{"compound": "cubic F₁₀K₁₂SiTe₃", "space_group": "Im-3m", "method": "HSE06", "magnetization M [μB per atom]": 0.0}
{"compound": "PbBr2", "space_group": "Pca21", "method": "HSE06+D3", "magnetization M [μB per atom]": 0.0}